Relaxed structures from a DFT study of these cases:
- RuO4 adsorbed on a full inhibitor layer of butyltrihydroxysilane (bound by Si(nBu)(OH)3 → SiC4H11O3* + ½ H2; 5.1 per nm²) on bare Ru(0001)
- the reaction RuO4 → RuO3* + O* at a full inhibitor layer of butyltrihydroxysilane (bound by Si(nBu)(OH)3 → SiC4H11O3* + ½ H2; 5.1 per nm²) on bare Ru(0001)
- the reaction [C4H10O3Si]H* + RuO4 → [C4H10O3Si]ORuO2(OH)* at a full inhibitor layer of butyltrihydroxysilane (bound by Si(nBu)(OH)3 → SiC4H11O3* + ½ H2; 5.1 per nm²) on bare Ru(0001)
- RuO4 adsorbed on a full inhibitor layer of butyltrihydroxysilane (bound by Si(nBu)(OH)3 → SiC4H11O3* + ½ H2; 5.1 per nm²), less one molecule per cell, on bare Ru(0001)
- the reaction [C4H9O3Si]H* + RuO4 → [C4H9O3Si]RuO3(OH)* at a full inhibitor layer of butyltrihydroxysilane (bound by Si(nBu)(OH)3 → SiC4H11O3* + ½ H2; 5.1 per nm²), less one molecule per cell, on bare Ru(0001)
- the reaction RuO4 → RuO3* + O* at a full inhibitor layer of butyltrihydroxysilane (bound by Si(nBu)(OH)3 → SiC4H11O3* + ½ H2; 5.1 per nm²), less one molecule per cell, on bare Ru(0001)

They can include metastable forms and reference structures, such as a clean host or a free molecule. Learned potentials proposed many of the starting structures, and made any amorphous part.

A slab (C32H88O28Ru101Si8), relaxed in r2SCAN+rVV10 with the first 50 atoms held:
257
Lattice="13.485 0 0 -6.7425 11.6784 0 0 0 30" pbc="T T F"
Ru 0 1.557 6
Ru 2.697 1.557 6
Ru 5.394 1.557 6
Ru 8.091 1.557 6
Ru 10.788 1.557 6
Ru -1.349 3.893 6
Ru 1.348 3.893 6
Ru 4.045 3.893 6
Ru 6.742 3.893 6
Ru 9.439 3.893 6
Ru -2.697 6.229 6
Ru 0 6.229 6
Ru 2.697 6.229 6
Ru 5.394 6.229 6
Ru 8.091 6.229 6
Ru -4.046 8.564 6
Ru -1.349 8.564 6
Ru 1.348 8.564 6
Ru 4.045 8.564 6
Ru 6.742 8.564 6
Ru -5.394 10.9 6
Ru -2.697 10.9 6
Ru 0 10.9 6
Ru 2.697 10.9 6
Ru 5.394 10.9 6
Ru 1.348 0.779 8.126
Ru 4.045 0.779 8.126
Ru 6.742 0.779 8.126
Ru 9.439 0.779 8.126
Ru 12.136 0.779 8.126
Ru 0 3.114 8.126
Ru 2.697 3.114 8.126
Ru 5.394 3.114 8.126
Ru 8.091 3.114 8.126
Ru 10.788 3.114 8.126
Ru -1.349 5.45 8.126
Ru 1.348 5.45 8.126
Ru 4.045 5.45 8.126
Ru 6.742 5.45 8.126
Ru 9.439 5.45 8.126
Ru -2.697 7.786 8.126
Ru 0 7.786 8.126
Ru 2.697 7.786 8.126
Ru 5.394 7.786 8.126
Ru 8.091 7.786 8.126
Ru -4.046 10.121 8.126
Ru -1.349 10.121 8.126
Ru 1.348 10.121 8.126
Ru 4.045 10.121 8.126
Ru 6.742 10.121 8.126
Ru 2.696 1.546 10.245
Ru 4.036 3.896 10.237
Ru 5.399 6.228 10.231
Ru 0 1.56 10.267
Ru 5.392 1.551 10.253
Ru 8.088 1.559 10.26
Ru 10.792 1.558 10.253
Ru -1.344 3.897 10.264
Ru 1.343 3.882 10.259
Ru 6.745 3.893 10.253
Ru 9.443 3.895 10.262
Ru -2.695 6.223 10.256
Ru 0.003 6.225 10.266
Ru 2.694 6.234 10.25
Ru 8.086 6.23 10.258
Ru -4.045 8.568 10.26
Ru -1.334 8.567 10.267
Ru 1.352 8.561 10.265
Ru 4.048 8.57 10.253
Ru 6.748 8.57 10.253
Ru -5.388 10.908 10.274
Ru -2.689 10.896 10.267
Ru 0.002 10.902 10.262
Ru 2.702 10.898 10.256
Ru 5.397 10.901 10.255
Ru 4.029 5.436 12.239
Ru 1.341 0.806 12.321
Ru 4.053 0.78 12.299
Ru 6.734 0.793 12.3
Ru 9.439 0.784 12.283
Ru 12.147 0.775 12.269
Ru -0.01 3.116 12.324
Ru 2.705 3.127 12.252
Ru 5.35 3.129 12.26
Ru 8.1 3.121 12.29
Ru 10.797 3.096 12.294
Ru 1.392 5.415 12.298
Ru 6.706 5.428 12.295
Ru -1.361 5.459 12.299
Ru 9.422 5.466 12.301
Ru -2.683 7.782 12.269
Ru 0.032 7.763 12.316
Ru 2.722 7.774 12.294
Ru 5.396 7.76 12.276
Ru 8.076 7.794 12.288
Ru -4.028 10.122 12.31
Ru -1.316 10.12 12.318
Ru 1.36 10.118 12.288
Ru 4.051 10.135 12.298
Ru 6.743 10.138 12.302
O 4.031 0.859 14.403
O 1.611 1.139 14.438
O 10.788 3.015 14.433
O 5.127 3.223 14.41
O 6.543 5.214 14.387
O -1.471 5.549 14.434
O -2.62 7.746 14.397
O 2.904 7.678 14.375
O 5.368 7.69 14.449
O 8.034 7.897 14.405
O -1.187 10.055 14.403
O 1.392 10.167 14.449
O 4.063 10.25 14.369
O 9.388 0.778 14.494
H 2.651 1.029 14.53
O 6.646 1.01 14.524
O 8.284 3.229 14.531
H -4.53 9.102 14.544
O -3.884 9.895 14.536
O 6.584 10.031 14.474
H 9.301 3.12 14.592
O -0.168 3.331 14.592
H 5.694 4.094 14.563
O 9.195 5.628 14.555
H 8.948 6.601 14.622
H -2.23 6.846 14.641
O 0.24 7.429 14.618
H 4.368 7.806 14.635
H 5.654 10.386 14.618
H 10.088 1.426 14.73
H 7.453 1.523 14.728
H 2.566 4.894 14.682
O 1.689 5.311 14.728
H -0.406 6.656 14.663
H 0.419 10.241 14.696
H 0.588 3.931 14.76
Si 5.218 1.702 15.072
Si -1.624 4.063 15.062
Si 7.897 4.749 15.107
Si 6.671 8.471 15.068
Si -2.405 9.259 15.058
Si 2.763 10.875 15.06
H 12.263 1.5 15.24
Si 1.73 6.961 15.172
O 12.71 0.733 15.615
Si 0.833 0.959 15.889
H -4.824 10.764 15.888
O -5.272 11.298 16.568
H 5.542 4.44 16.818
C 5.169 1.873 16.913
H 2.285 2.62 16.895
H 0.647 3.227 16.878
C -1.945 4.168 16.885
C 7.687 4.75 16.95
C 6.91 8.474 16.899
C -2.421 9.123 16.904
C 2.813 10.839 16.9
H -2.77 4.886 16.985
C 1.981 7.108 17
H -3.875 7.5 16.965
H 7.781 9.122 17.05
C 1.239 2.331 17.075
H 4.536 2.747 17.113
H 5.979 6.082 17.106
H 10.229 2.477 17.232
H 2.863 6.494 17.233
H 7.238 7.478 17.207
H 2.288 8.139 17.207
H 3.381 9.94 17.161
H 0.807 10.074 17.203
H 3.439 11.67 17.249
H 3.67 0.373 17.312
H 6.164 2.153 17.285
H -1.414 9.306 17.295
H -3.026 9.956 17.276
H 11.925 2.101 17.417
H 7.993 3.778 17.359
H -1.102 4.649 17.392
C 6.243 5.059 17.382
H 8.373 5.474 17.403
H -2.244 7.015 17.374
C -2.974 7.823 17.501
H 5.513 9.986 17.529
H 7.715 0.107 17.569
C 11.179 2.873 17.619
H -1.431 11.529 17.649
C 4.628 0.7 17.728
H 0.463 5.721 17.662
H 4.902 8.344 17.705
C 1.481 10.818 17.654
H -0.018 7.404 17.761
C 5.799 8.969 17.819
C 0.825 6.721 17.925
C 1.071 1.936 18.545
H 0.064 1.543 18.714
H 3.85 4.851 18.667
H 1.751 1.118 18.786
C 5.997 4.841 18.867
C -3.298 7.999 18.982
C 11.065 3.064 19.127
H 6.1 3.775 19.084
H -4.076 8.764 19.077
C 1.687 10.472 19.124
C 4.439 1.061 19.196
H 0.629 3.921 19.206
H 4.519 6.399 19.183
H 2.296 9.564 19.179
H 3.811 1.956 19.265
H 2.319 3.497 19.32
C 4.62 5.315 19.292
H 8.83 6.327 19.264
C 6.233 8.972 19.281
O 7.774 2.021 19.415
H 10.193 3.685 19.355
C 1.204 6.725 19.404
H -0.235 9.524 19.428
H 7.087 9.652 19.384
H 10.109 1.175 19.529
C 1.308 3.108 19.485
H -1.547 3.624 19.481
H 6.771 5.346 19.457
H 6.603 7.974 19.547
H -2.416 8.416 19.48
H 5.403 1.355 19.617
H -2.968 5.946 19.599
H 1.963 5.958 19.576
H -3.899 11.329 19.648
H 2.282 11.255 19.602
H 11.859 1.132 19.721
C -3.729 6.724 19.685
H 1.677 7.681 19.65
C 10.969 1.747 19.877
C 0.396 10.287 19.894
H -0.169 11.219 19.917
H 4.729 10.371 19.98
H -2.29 10.722 19.996
C -2.913 11.616 20.024
H -0.487 5.551 20.106
H -0.723 7.291 20.221
H 4.289 8.678 20.196
C 5.123 9.385 20.235
H 4.402 5.056 20.33
C 0.016 6.495 20.327
H -3.908 6.89 20.749
H 0.58 9.987 20.927
H 10.856 1.897 20.952
C 1.125 2.76 20.954
H 3.721 0.233 21.069
H 0.112 2.402 21.149
Ru 7.761 2.42 21.086
H 1.82 1.974 21.256
O 8.671 3.838 21.33
H 5.474 9.423 21.267
H 0.324 6.466 21.373
O 6.149 2.675 21.57
H 1.303 3.625 21.595
O 8.428 1.128 21.966

A slab (C32H88O28Ru101Si8), relaxed in r2SCAN+rVV10 with the first 50 atoms held:
257
Lattice="13.485 0 0 -6.7425 11.6784 0 0 0 30" pbc="T T F"
Ru 0 1.557 6
Ru 2.697 1.557 6
Ru 5.394 1.557 6
Ru 8.091 1.557 6
Ru 10.788 1.557 6
Ru -1.349 3.893 6
Ru 1.348 3.893 6
Ru 4.045 3.893 6
Ru 6.742 3.893 6
Ru 9.439 3.893 6
Ru -2.697 6.229 6
Ru 0 6.229 6
Ru 2.697 6.229 6
Ru 5.394 6.229 6
Ru 8.091 6.229 6
Ru -4.046 8.564 6
Ru -1.349 8.564 6
Ru 1.348 8.564 6
Ru 4.045 8.564 6
Ru 6.742 8.564 6
Ru -5.394 10.9 6
Ru -2.697 10.9 6
Ru 0 10.9 6
Ru 2.697 10.9 6
Ru 5.394 10.9 6
Ru 1.348 0.779 8.126
Ru 4.045 0.779 8.126
Ru 6.742 0.779 8.126
Ru 9.439 0.779 8.126
Ru 12.136 0.779 8.126
Ru 0 3.114 8.126
Ru 2.697 3.114 8.126
Ru 5.394 3.114 8.126
Ru 8.091 3.114 8.126
Ru 10.788 3.114 8.126
Ru -1.349 5.45 8.126
Ru 1.348 5.45 8.126
Ru 4.045 5.45 8.126
Ru 6.742 5.45 8.126
Ru 9.439 5.45 8.126
Ru -2.697 7.786 8.126
Ru 0 7.786 8.126
Ru 2.697 7.786 8.126
Ru 5.394 7.786 8.126
Ru 8.091 7.786 8.126
Ru -4.046 10.121 8.126
Ru -1.349 10.121 8.126
Ru 1.348 10.121 8.126
Ru 4.045 10.121 8.126
Ru 6.742 10.121 8.126
Ru 2.695 1.545 10.244
Ru 4.036 3.895 10.237
Ru 2.694 6.234 10.25
Ru 5.4 6.225 10.232
Ru -0.001 1.559 10.267
Ru 5.392 1.552 10.252
Ru 8.088 1.561 10.262
Ru 10.791 1.559 10.253
Ru -1.345 3.897 10.267
Ru 1.342 3.881 10.259
Ru 6.747 3.894 10.258
Ru 9.442 3.894 10.265
Ru -2.695 6.222 10.257
Ru 0.001 6.224 10.268
Ru 8.085 6.23 10.261
Ru -4.046 8.566 10.261
Ru -1.334 8.565 10.266
Ru 1.351 8.561 10.264
Ru 4.046 8.571 10.252
Ru 6.749 8.569 10.252
Ru -5.388 10.907 10.272
Ru -2.69 10.895 10.264
Ru 0.003 10.903 10.259
Ru 2.702 10.898 10.255
Ru 5.396 10.9 10.254
Ru 2.704 3.122 12.249
Ru 4.03 5.435 12.237
Ru 1.339 0.803 12.321
Ru 4.051 0.78 12.296
Ru 6.732 0.795 12.299
Ru 9.439 0.785 12.281
Ru 12.144 0.775 12.268
Ru -0.011 3.111 12.326
Ru 5.349 3.132 12.259
Ru 8.098 3.123 12.301
Ru 10.795 3.096 12.3
Ru 1.39 5.412 12.296
Ru 6.706 5.429 12.31
Ru -1.359 5.458 12.303
Ru 9.421 5.466 12.298
Ru -2.681 7.781 12.272
Ru 0.031 7.763 12.319
Ru 2.72 7.773 12.292
Ru 5.394 7.76 12.268
Ru 8.075 7.794 12.292
Ru -4.027 10.12 12.308
Ru -1.316 10.12 12.309
Ru 1.361 10.117 12.284
Ru 4.049 10.134 12.303
Ru 6.741 10.137 12.296
O 4.024 0.863 14.4
O 1.599 1.105 14.447
O 10.791 3.015 14.446
O 5.124 3.237 14.4
O 6.548 5.216 14.435
O -1.46 5.54 14.435
O -2.609 7.749 14.41
O 2.907 7.661 14.37
O 5.36 7.691 14.417
O 8.029 7.905 14.419
O -1.178 10.062 14.384
O 1.391 10.167 14.435
O 4.056 10.242 14.39
O 9.393 0.782 14.479
H 2.638 1.008 14.532
O 6.637 1.019 14.517
O 9.211 5.629 14.514
H -4.528 9.095 14.545
O -3.881 9.89 14.53
O 6.577 10.038 14.456
H 9.293 3.12 14.628
O 8.279 3.24 14.578
O -0.163 3.309 14.603
H 5.704 4.103 14.574
H 2.576 4.843 14.632
H 8.987 6.6 14.604
H -2.209 6.853 14.649
H 4.357 7.794 14.613
H 5.65 10.395 14.61
H 10.094 1.43 14.716
H 7.442 1.532 14.729
O 1.704 5.272 14.68
H -0.387 6.635 14.7
O 0.265 7.404 14.678
H 0.415 10.233 14.677
H 0.6 3.903 14.766
Si -2.394 9.272 15.049
Si 5.208 1.716 15.057
Si -1.612 4.055 15.07
Si 7.921 4.774 15.135
Si 6.652 8.478 15.053
Si 2.753 10.881 15.058
Si 1.761 6.907 15.176
H 12.279 1.491 15.276
O 12.708 0.714 15.653
Si 0.839 0.909 15.905
H -4.819 10.711 15.881
O -5.27 11.238 16.565
C 5.167 1.928 16.892
H 2.291 2.585 16.908
C -1.897 4.19 16.898
C 6.76 8.502 16.887
C -2.357 9.184 16.894
C 2.673 10.944 16.897
H 0.503 11.011 16.882
H 0.634 3.138 16.964
H -2.716 4.915 17.003
C 7.914 4.943 16.985
C 2.132 6.952 16.989
C 1.262 2.256 17.111
H 4.55 2.821 17.067
H 5.874 5.703 17.078
H 3.043 6.344 17.107
H -3.73 7.514 17.078
H 7.691 9.035 17.115
H 8.015 0.878 17.188
H 6.174 2.207 17.227
H 8.517 5.839 17.182
H 6.901 7.481 17.24
H 2.448 7.974 17.224
H -1.345 9.431 17.231
H 5.336 10.109 17.159
H 10.303 2.49 17.307
H -2.048 7.085 17.31
H 2.863 9.943 17.292
H -2.997 9.986 17.277
H 3.501 11.563 17.264
H 3.669 0.459 17.425
H -1.039 4.686 17.366
C 1.336 11.487 17.418
H 12.003 2.152 17.517
H 8.471 4.12 17.45
C -2.792 7.862 17.528
H 4.727 8.524 17.608
C 5.614 9.17 17.648
C 11.243 2.919 17.683
C 6.556 5.097 17.688
H 0.712 5.505 17.744
H -1.425 11.606 17.671
C 4.654 0.789 17.77
H 6.085 4.121 17.788
C 1.083 6.502 18.006
H 0.218 7.176 17.961
C 1.156 1.801 18.571
H 1.875 1.002 18.764
H 0.17 1.358 18.754
H 0.061 9.41 18.872
C 1.136 11.293 18.918
H 7.172 6.674 19.027
C -2.973 7.993 19.037
H 1.809 9.239 19.036
C 6.672 5.702 19.082
C 5.966 9.464 19.105
H 6.73 10.251 19.12
H 7.013 0.195 19.237
C 4.579 1.192 19.238
C 11.114 3.176 19.181
H 4.668 6.514 19.178
H -3.819 8.664 19.23
H 2.347 3.406 19.342
H 0.632 3.729 19.328
H 9.447 6.124 19.337
C 0.953 9.846 19.331
H 3.846 1.995 19.355
O 7.839 2.619 19.384
H 10.241 3.808 19.37
C 1.626 6.461 19.434
H 8.728 0.038 19.457
H 5.534 1.633 19.531
C 1.37 2.95 19.544
H -1.503 3.754 19.516
H 2.312 5.614 19.528
H -2.093 8.498 19.453
H 4.226 10.71 19.464
H -2.302 6.02 19.603
H 2.234 7.352 19.614
H 6.429 8.58 19.555
H 10.146 1.314 19.683
H 7.331 5.077 19.688
C -3.176 6.66 19.737
H 4.821 4.881 19.846
C 5.319 5.85 19.756
H 11.895 1.27 19.864
C 4.755 9.876 19.93
H -3.471 11.264 19.9
C 11.012 1.899 19.994
H 4.048 9.046 20.019
H -1.754 10.919 20.086
C 4.237 0.031 20.159
H -0.085 5.486 20.36
H -0.123 7.245 20.442
H 0.85 9.757 20.414
C 0.536 6.375 20.491
H 5.41 6.263 20.763
H -3.338 6.78 20.809
H 5.031 10.184 20.94
C 1.279 2.54 21.004
H 10.904 2.107 21.06
Ru 7.763 2.733 21.096
H 4.192 0.349 21.201
H 0.308 2.089 21.223
H 2.05 1.807 21.254
H 0.959 6.334 21.496
O 6.182 3.16 21.556
O 8.862 3.921 21.62
H 1.404 3.396 21.669
O 8.164 1.221 21.764

A slab (C32H88O28Ru101Si8), relaxed in r2SCAN+rVV10 with the first 50 atoms held:
257
Lattice="13.485 0 0 -6.7425 11.6784 0 0 0 30" pbc="T T F"
Ru 0 1.557 6
Ru 2.697 1.557 6
Ru 5.394 1.557 6
Ru 8.091 1.557 6
Ru 10.788 1.557 6
Ru -1.349 3.893 6
Ru 1.348 3.893 6
Ru 4.045 3.893 6
Ru 6.742 3.893 6
Ru 9.439 3.893 6
Ru -2.697 6.229 6
Ru 0 6.229 6
Ru 2.697 6.229 6
Ru 5.394 6.229 6
Ru 8.091 6.229 6
Ru -4.046 8.564 6
Ru -1.349 8.564 6
Ru 1.348 8.564 6
Ru 4.045 8.564 6
Ru 6.742 8.564 6
Ru -5.394 10.9 6
Ru -2.697 10.9 6
Ru 0 10.9 6
Ru 2.697 10.9 6
Ru 5.394 10.9 6
Ru 1.348 0.779 8.126
Ru 4.045 0.779 8.126
Ru 6.742 0.779 8.126
Ru 9.439 0.779 8.126
Ru 12.136 0.779 8.126
Ru 0 3.114 8.126
Ru 2.697 3.114 8.126
Ru 5.394 3.114 8.126
Ru 8.091 3.114 8.126
Ru 10.788 3.114 8.126
Ru -1.349 5.45 8.126
Ru 1.348 5.45 8.126
Ru 4.045 5.45 8.126
Ru 6.742 5.45 8.126
Ru 9.439 5.45 8.126
Ru -2.697 7.786 8.126
Ru 0 7.786 8.126
Ru 2.697 7.786 8.126
Ru 5.394 7.786 8.126
Ru 8.091 7.786 8.126
Ru -4.046 10.121 8.126
Ru -1.349 10.121 8.126
Ru 1.348 10.121 8.126
Ru 4.045 10.121 8.126
Ru 6.742 10.121 8.126
Ru 8.089 1.558 10.237
Ru 10.804 1.556 10.236
Ru 1.337 3.889 10.239
Ru -2.706 6.22 10.24
Ru 5.388 6.227 10.245
Ru 8.086 6.226 10.249
Ru 4.049 8.574 10.245
Ru 6.745 8.568 10.249
Ru 0.007 10.901 10.246
Ru 2.705 10.896 10.243
Ru 2.699 1.545 10.263
Ru 0.019 1.558 10.289
Ru 5.392 1.568 10.262
Ru -1.337 3.884 10.268
Ru 4.036 3.888 10.257
Ru 6.719 3.889 10.258
Ru 9.438 3.892 10.25
Ru 0.002 6.22 10.259
Ru 2.696 6.231 10.268
Ru -4.042 8.563 10.254
Ru -1.344 8.564 10.255
Ru 1.347 8.568 10.251
Ru -5.38 10.901 10.268
Ru -2.686 10.898 10.254
Ru 5.405 10.902 10.254
Ru 9.453 0.797 12.247
Ru 4.078 0.735 12.318
Ru 6.752 0.78 12.275
Ru 12.164 0.772 12.28
Ru 2.781 3.041 12.316
Ru 8.077 3.123 12.271
Ru 10.767 3.104 12.275
Ru -1.391 5.45 12.283
Ru 4.052 5.506 12.326
Ru 6.722 5.456 12.282
Ru 9.416 5.455 12.296
Ru 1.344 5.615 12.349
Ru -2.678 7.75 12.269
Ru -0.006 7.767 12.279
Ru 2.718 7.831 12.292
Ru 5.393 7.795 12.28
Ru 8.083 7.783 12.282
Ru -4.005 10.095 12.305
Ru -1.302 10.094 12.288
Ru 1.377 10.145 12.286
Ru 6.765 10.132 12.292
Ru 4.073 10.153 12.292
Ru 1.375 0.745 12.355
Ru -0.116 3.043 12.404
Ru 5.409 3.087 12.402
O 1.363 3.912 13.259
O 4.195 0.482 14.312
O -1.493 5.416 14.31
O 6.599 5.449 14.315
O 1.093 6.237 14.335
O 5.344 7.81 14.318
O -1.097 9.833 14.3
O 4.19 10.359 14.342
O 6.749 0.797 14.398
O 9.552 0.89 14.371
O 5.607 2.907 14.405
O 10.575 3.111 14.371
O 8.19 3.224 14.437
O 4.105 5.567 14.383
O -2.515 7.599 14.402
O 8.075 7.877 14.385
O 2.883 8.067 14.419
O 6.716 10.029 14.43
O 1.507 10.418 14.439
O 1.692 0.914 14.533
H 9.273 3.195 14.508
Ru 3.774 3.652 14.547
O 9.193 5.544 14.53
H 5.1 5.693 14.525
H -4.5 8.964 14.504
O -3.824 9.761 14.479
H 2.703 0.762 14.581
H 7.446 1.459 14.589
H 10.165 1.662 14.585
O -0.418 2.957 14.568
H 9.018 6.517 14.636
H -2.024 6.666 14.57
H 3.889 7.986 14.58
H 5.849 10.479 14.634
H 0.745 11.058 14.589
Si -1.626 3.948 15.005
Si 7.814 4.722 15.044
Si 6.662 8.436 14.989
Si -2.35 9.133 15.012
Si 2.934 11.046 15.046
H 1.585 4.937 15.119
Si 5.194 1.421 15.225
H -0.819 1.513 15.194
H 1.322 3.455 15.346
H 0.23 8.945 15.261
Si 1.754 7.298 15.366
O 12.803 0.624 15.631
O 1.983 4.138 15.577
O 3.851 2.351 15.857
O 0.605 8.317 15.905
H -4.736 10.488 15.89
Si 0.921 0.681 16.006
O -5.177 10.981 16.604
H 3.261 5.862 16.657
C -1.91 4.247 16.813
H -2.588 5.113 16.821
C 6.641 8.385 16.836
H -0.549 11.476 16.768
H 9.075 0.625 16.93
C 5.837 0.828 16.892
H 5.671 3.762 16.893
C 7.642 4.683 16.89
C 2.517 6.614 16.917
C -2.314 9.204 16.855
C 2.881 11.35 16.874
H -3.978 7.798 17.035
H 5.758 10.336 17.021
H 6.741 1.412 17.131
H 5.642 5.491 17.082
H -2.749 10.174 17.122
H 10.08 2.734 17.232
H 0.511 2.789 17.22
H 6.454 7.355 17.157
H 7.637 8.656 17.197
H 4.611 9.024 17.171
H -1.275 9.225 17.192
H 3.906 11.603 17.172
H 8.217 3.832 17.274
H -0.981 4.613 17.264
H 8.123 5.575 17.313
H 0.606 5.673 17.35
C 1.133 1.905 17.387
H 2.165 2.256 17.438
C 6.192 4.591 17.383
H 3.071 7.427 17.402
C 5.62 9.343 17.452
H -2.453 7.197 17.641
C -3.078 8.096 17.59
H 1.239 10.123 17.58
C 10.98 3.154 17.699
H 3.9 0.436 17.778
H 11.678 2.316 17.8
C 1.476 6.043 17.901
C 2.247 10.403 17.895
H 2.806 9.466 17.958
C 4.847 0.917 18.055
H 4.587 1.963 18.229
H 1.889 5.167 18.412
H 0.649 7.953 18.414
H -0.285 0.843 18.661
C 0.732 1.256 18.72
H 3.978 3.848 18.831
H 1.387 0.402 18.925
C 6.074 4.408 18.892
H 9.966 4.576 18.935
C 1.007 7.058 18.932
H -4.112 9.428 18.903
C -3.485 8.532 18.994
C 5.724 9.454 18.971
C 10.626 3.713 19.075
H 8.319 0.283 19.188
H 6.479 3.425 19.163
H 4.255 5.544 19.197
H 8.374 7.12 19.228
H 6.755 9.726 19.228
H -1.095 10.939 19.167
H -0.976 6.255 19.272
H 5.097 10.286 19.312
C 2.199 11.065 19.267
C 5.355 0.302 19.351
C 4.634 4.535 19.373
H 6.706 5.145 19.403
H 5.928 7.334 19.406
H -1.947 4.105 19.537
H 1.868 7.372 19.531
H 4.273 7.934 19.493
H -2.587 8.842 19.542
H 3.202 11.423 19.523
H 9.017 2.361 19.59
H 6.268 0.821 19.666
H 0.148 3.092 19.669
C 5.316 8.186 19.706
C -0.083 6.518 19.845
C -4.224 7.456 19.774
C 0.801 2.237 19.883
H 1.818 2.642 19.943
H -3.587 6.584 19.943
C 9.964 2.714 20.006
H 0.695 9.769 20.149
H 10.6 1.84 20.163
H -3.329 11.5 20.183
H 4.541 4.321 20.439
H 0.249 5.616 20.368
C 1.679 10.179 20.388
C 4.321 0.362 20.466
H -0.378 7.251 20.599
H 2.352 9.338 20.57
H 4.035 1.396 20.677
H 8.929 7.821 20.748
H 5.417 8.297 20.788
H 9.755 3.155 20.982
H -0.607 1.212 21.174
C 0.413 1.602 21.211
H 1.589 10.74 21.32
H -2.046 11.6 21.393
H 1.076 0.767 21.451
H 0.466 2.317 22.034
